Computed values

Mo4WTaP6 (#25), ε_biax = -1.6% in the (010) plane | PBEsol | volume 14.1 Å³ per atom